Calculated properties

silicon, C on a lattice site neighboring an interstitial H atom, charge 0, spin 1/2, about C3v symmetry, nucleus: Si with 4 Si at 2.35 to 2.36 Å, 5.68 Å from the atom with the most spin, mean of 3 alike by PBEsol on HSE06 geometries → net spin on the atom (in its Voronoi cell) 0.021 electrons